Simulation summary

1. clean (0001) surface of ruthenium, Co(CO)3(NO) adsorbed, 1.01 nm² cell: transition-state theory on rev-vdW-DF2//r2SCAN+rVV10 (remark: this method missed its lab check on desorption) Arrhenius activation energy of molecular desorption (250 °C) 3.54 eV, log10 of the rate constant of molecular desorption in s⁻¹ (150 °C) -22.2, log10 of the rate constant of molecular desorption in s⁻¹ (250 °C) -14.1, log10 of the rate constant of molecular desorption in s⁻¹ (350 °C) -8.6, log10 of the rate constant of molecular desorption in s⁻¹ (450 °C) -4.7
2. TiN(100) (clean surface), bis(cyclopentadienyl)cobalt adsorbed, 1.16 nm² cell: transition-state theory on r2SCAN+rVV10 (remark: not checked against measurements) Arrhenius activation energy of molecular desorption (250 °C) 0.90 eV, log10 of the prefactor of molecular desorption in s⁻¹ (250 °C) 16.9, log10 of the rate constant of molecular desorption in s⁻¹ (150 °C) 6.2, log10 of the rate constant of molecular desorption in s⁻¹ (250 °C) 8.3, log10 of the rate constant of molecular desorption in s⁻¹ (350 °C) 9.7, log10 of the rate constant of molecular desorption in s⁻¹ (450 °C) 10.6
3. a-SiO2 (4.1 OH/nm²), HfCl4 adsorbed on a full inhibitor layer of octylphosphonic acid (bound by OctPO3H2 + OH* → PC8H18O3* + H2O; 4.1 per nm²), less one molecule per cell,, 1.45 nm² cell: transition-state theory on ωB97M-V//r2SCAN+rVV10 (remark: not checked against measurements; it binds more strongly between the inhibitors; one patch of a glass that a learned potential made; rates may be too high at low temperature; the reference layer relaxed to a lower form; the slab has a lower form; with estimated vibrations) Arrhenius activation energy of molecular desorption (250 °C) 0.57 eV, log10 of the rate constant of molecular desorption in s⁻¹ (150 °C) 9.6, log10 of the rate constant of molecular desorption in s⁻¹ (250 °C) 10.9, log10 of the rate constant of molecular desorption in s⁻¹ (350 °C) 11.8
4. clean (110) surface of tungsten, tris(cyclopentadienyl)lanthanum adsorbed on a full inhibitor layer of aniline (bound by aniline → C6H6N* + ½ H2; 2.7 per nm²), 1.48 nm² cell: transition-state theory on rev-vdW-DF2//r2SCAN+rVV10 (remark: not checked against measurements; with estimated vibrations) Arrhenius activation energy of molecular desorption (250 °C) 1.14 eV, log10 of the rate constant of molecular desorption in s⁻¹ (150 °C) 5.9, log10 of the rate constant of molecular desorption in s⁻¹ (250 °C) 8.6, log10 of the rate constant of molecular desorption in s⁻¹ (350 °C) 10.3